Cu$_{7}$Sb (P$\bar{6}$m2, No. 187), pair: Cu Sb | a learned potential | lowest two-atom swap energy from a machine-learned potential: -0.28 eV | ΔE of the lowest-energy competing ordering in a small cell (machine-learning potential): -4 meV per atom
Cu$_{2}$YLi$_{2}$Si$_{2}$ (R$\bar{3}$m, No. 166), pair: Cu Li | a learned potential | lowest two-atom swap energy from a machine-learned potential: 0.65 eV | ΔE of the lowest-energy competing ordering in a small cell (machine-learning potential): 61 meV per atom